Compound	Symmetry	System	Method	Remark	Result
Al3CrO6	R3	-	r2SCAN meta-GGA	-	ρ 4.32 g/cm^3; energy relative to competing phases 21 meV atom⁻¹; atomisation energy per atom 6.20 eV atom⁻¹
Ag₂AlBO₄	I-4, No. 82	-	B3LYP	-	static dielectric constant ε0 10.4
LiMg₂SbP	Cmcm, No. 63	-	rev-vdW-DF2	-	ΔHf -0.55 eV atom⁻¹
Sr7Bi3O2	I4/mmm	(110) surface	r²SCAN+rVV10	-	vacuum work function 2.50 eV
TlCuHfTe₃	Pnma, No. 62	-	r²SCAN+rVV10	-	magnetic moment per atom 0.00 μ_B/atom
Li₂PdAg₂	I4/mmm, No. 139	-	rev-vdW-DF2	-	cell volume per atom 14.7 Å^3/atom
BaGeO₃	P2₁2₁2₁, No. 19	-	r2SCAN meta-GGA	-	electronic contribution to the dielectric constant from r2SCAN 3.07
HgGa₂O₄	Pnma, No. 62	-	r2SCAN meta-GGA	-	magnetic moment per atom 0.00 μ_B/atom
AsTe₂	P-3m1, No. 164	-	HSE06 hybrid DFT	-	computed Eg^dir 0.49 eV
LiMoO₂	I4₁/amd, No. 141	-	r²SCAN+U	-	max. atomic moment 1.66 μB; magnetization 0.00 T; energy of the lowest non-ferromagnetic order relative to the ferromagnetic state -235 meV per magnetic atom
K₄Ni₃F₁₀	I4/mmm, No. 139	-	r²SCAN+U	-	cell volume per atom 13.8 Å^3/atom
CaPd₅(21-30) surface	P6/mmm, No. 191	-	r2SCAN meta-GGA	-	surface energy 1.43 J/m²
NaZnP	P4/nmm, No. 129	-	r2SCAN meta-GGA	-	magnetic moment per atom 0.00 μ_B/atom
BaWS₄	I4₁/a, No. 88	-	the Bethe-Salpeter equation (on r²SCAN's bands, from G0W0's gap)	-	computed first bright exciton energy (based on the G0W0 gap) 2.42 eV
MnBe₂B₂	C2/m, No. 12	-	r2SCAN meta-GGA	-	ΔHf 0.00 eV atom⁻¹
Zr₆RuOs₂	I4/mcm, No. 140	-	r2SCAN meta-GGA	-	cell volume per atom 20.5 Å^3/atom
CdIn₃AsSe₄	P3m1, No. 156	-	r²SCAN+rVV10	-	bulk modulus B0 37 GPa
NiSi4P3	R3m	spin-orbit: if heavy	isotropic Eliashberg theory in r²SCAN	-	r2SCAN superconducting transition temperature from isotropic Eliashberg theory including any spin-orbit correction 0.0 K
CsBaSb	Pnma, No. 62	-	HSE06 hybrid DFT	-	computed Eg^dir 1.89 eV; computed band gap in the presence of spin-orbit coupling 1.84 eV
HP-Bi₂O₃	-	-	a fit to the RPA's screening (on r²SCAN's bands)	-	screening wave vector 1.31 Å⁻¹
Zn₃AsP	I4₁/acd, No. 142	temperature: 300	Boltzmann equation in PET-MAD, on a structure that the potential relaxed and DFT didn't	-	MLIP-BTE average phonon linewidth normalized by frequency at 300 K 15.85 %
Y4BiTe3	Pm-3m	-	r2SCAN meta-GGA	-	ratio of the second-largest to the largest principal plasma energy 1; total solar absorptance of a smooth, flat surface 53 %; T_vis (daylight, 10 nm thick film) 64 %; −Re(ε)/Im(ε) at a wavelength of 633 nm 0.00; power reflection coefficient at 633 nm 19 %; difference in %R between polarizations (λ = 633 nm) 0 points
BaMg₂Ga₂N₄	P4/m, No. 83	-	r2SCAN meta-GGA	-	cell volume per atom 13.4 Å^3/atom
Al₆As₄O₁₅	C222₁, No. 20	-	r2SCAN meta-GGA	-	magnetic moment per atom 0.00 μ_B/atom
PbMg₂O₄	Imma, No. 74	-	G0W0@r²SCAN (with r²SCAN's spin-orbit coupling added)	-	minimum vertical band gap from one-shot GW with spin-orbit coupling 3.15 eV; lowest direct bandgap relative to the fundamental bandgap (one-shot GW with spin-orbit interaction) 0.00 eV
CoNiB	Fmmm, No. 69	-	r2SCAN meta-GGA	-	ΔHf -0.22 eV atom⁻¹
K2Hg3NiO6	R-3	-	r²SCAN+U	-	computed band gap 1.61 eV
Ra₃PbO(2-1-13) surface	R-3, No. 148	-	r2SCAN meta-GGA	perhaps lowered by a distortion	surface energy 0.12 J/m²
CdZn₂Sb₃	Pbca, No. 61	-	HSE06 hybrid DFT	-	computed Eg^dir 0.88 eV
La₆BiSe₇(10-10) surface	R3, No. 146	-	r2SCAN meta-GGA	-	surface energy 0.61 J/m²
SrSn₂O₅(131) surface	Cmcm, No. 63	-	r2SCAN meta-GGA	-	surface energy 1.12 J/m²
La₈Ge₁₀Si₈O₁₃	P-3m1, No. 164	-	r2SCAN meta-GGA	-	bulk modulus B0 102 GPa